1. Ca3As4 [Fdd2], (130) facet, outermost layer Ca (out of 3 Ca), subsurface half a plane of As and 2 As, from the bulk band edges: HSE06 electron affinity 2.80 eV
2. Sr2YInS5 [Cmc2_1], (010) facet, outermost layer S, subsurface In, from the bulk band edges: r2SCAN electron affinity 4.12 eV
3. BaB2S4 [Cc], (010) facet, outermost layer S, subsurface Ba, from the bulk band edges: HSE06 electron affinity 2.50 eV
4. Ta12MoO33 [C2], (10-1) surface, ending in O over half a plane of Ta, half a plane of O, O (out of 3 O), half a plane of Ta, 2 O (out of 3 O), half a plane of O, half a plane of Ta and O, from the bulk band edges: HSE06 electron affinity 2.94 eV
5. P [P-3m1], (0001) facet, outermost layer P, subsurface P, from the bulk band edges: r2SCAN+rVV10 electron affinity 4.75 eV
6. LiGaBr4 [P21/c], (010) surface, ending in 2 Br (out of GaBr3) over GaBr (out of GaBr3), Br, Li, Li, Br and GaBr3, from the bulk band edges: HSE06 electron affinity 3.32 eV
7. BaMg2OsH8 [P4_2/mmc], (101) facet, outermost layer half a plane of H, subsurface H, from the bulk band edges: r2SCAN electron affinity 2.76 eV
8. Mg2CdZn2Se5 [Imm2], (152) facet, outermost layer Mg2CdZn2Se5, subsurface Mg2CdZn2Se5, from the bulk band edges: HSE06 electron affinity 3.85 eV
9. double perovskite Ca2InNbO6, (001) facet, outermost layer 2 O, subsurface InNb, from the bulk band edges: HSE06 electron affinity 2.23 eV
10. α-Na2UO4, (110) facet, outermost layer Na, subsurface O, from the bulk band edges: HSE06 electron affinity 2.01 eV
11. Sb2Se3 [C2/m], (201) surface, ending in Se over Se and Sb, from the bulk band edges: HSE06 electron affinity 4.56 eV; vs measured: Sb2Se3 (Pnma): electron affinity 4.15 eV
12. Zr2Ru3Sb2 [R3m], (01-15) facet, outermost layer Sb, subsurface Ru, from the bulk band edges: HSE06 electron affinity 3.02 eV
13. vacancy-ordered double perovskite Cs2HfI6, (110) facet, outermost layer half a plane of I, subsurface Cs2HfI2, from the bulk band edges: r2SCAN+rVV10 electron affinity 3.72 eV
14. alpha-PbO2-type ZnF2, (011) facet, outermost layer F, subsurface Zn, from the bulk band edges: r2SCAN electron affinity 3.70 eV
15. Fe4O(PO4)2 [P2_1/c], (100) facet, outermost layer Fe, subsurface O, O, FeO2, FeO2P, P, O and FeO, from the bulk band edges: r2SCAN+U electron affinity 2.31 eV
16. anglesite (PbSO4), (210) facet, outermost layer O, subsurface O and PbSO2, from the bulk band edges: r2SCAN electron affinity 3.10 eV
17. Ba2YGaTe5 [Cmc21], (100) surface, ending in Ba2YGaTe5 over Ba2YGaTe5, from the bulk band edges: r2SCAN+rVV10 electron affinity 4.06 eV
18. In4Te3 [Pnnm], (100) facet, outermost layer In, subsurface In and InTe3, from the bulk band edges: HSE06 electron affinity 3.71 eV
19. ordered inverse spinel MgGa2O4 [P4_122], (100) facet, outermost layer half a plane of Ga2O4, subsurface MgGa3O4, from the bulk band edges: r2SCAN electron affinity 4.15 eV
20. corderoite (Hg3S2Cl2), (100) facet, outermost layer Hg, subsurface 2 S, from the bulk band edges: HSE06 electron affinity 3.70 eV
21. In7AlSb8 [F-43m], (100) surface, ending in half a plane of In over 4 Sb, from the bulk band edges: r2SCAN+rVV10 electron affinity 4.19 eV
22. BaSrCu2O4 [Amm2], (110) surface, ending in BaSrCu2O4 over BaSrCu2O4, from the bulk band edges: r2SCAN electron affinity 2.74 eV
23. Ge2MoO6 [C2/c], (100) facet, outermost layer half a plane of O, subsurface Ge, half a plane of O and O, from the bulk band edges: r2SCAN+U electron affinity 5.41 eV
24. Na4OI2 [I4/mmm], (100) facet, outermost layer Na4OI2, subsurface Na4OI2, from the bulk band edges: r2SCAN electron affinity 1.58 eV
25. KTlBr4 [Pnna], (001) facet, outermost layer 2 Br, subsurface TlBr2, from the bulk band edges: r2SCAN+rVV10 electron affinity 5.29 eV
26. Ba2ZnO3 [C2/c], (001) surface, ending in O over Ba, from the bulk band edges: r2SCAN electron affinity 0.91 eV
27. Heusler Ru2TiSn [Fm-3m], (111) facet, outermost layer half a plane of Ti, subsurface Ru, from the bulk band edges: r2SCAN electron affinity 2.76 eV
28. Cu2CdGeTeSe3 [Cm], (20-1) facet, outermost layer Ge, subsurface CdSe2, from the bulk band edges: HSE06 electron affinity 4.50 eV
29. Na2CuF4 [P2_1/c], (11-1) facet, outermost layer NaF, subsurface F, F, NaF and 2 Cu, from the bulk band edges: r2SCAN electron affinity 4.00 eV
30. CaMg3SiN4 [I4_1/a], (110) facet, outermost layer Ca, subsurface Ca and N, from the bulk band edges: HSE06 electron affinity 0.24 eV
31. Ba2Nb6O15(TeO3)2 [C2/m], (111) surface, ending in O over O, Te, O, Ba and O, from the bulk band edges: r2SCAN electron affinity 4.56 eV
32. CuFeS2 [I-42d], (101) surface, ending in Cu over S and Cu, from the bulk band edges: r2SCAN electron affinity 5.30 eV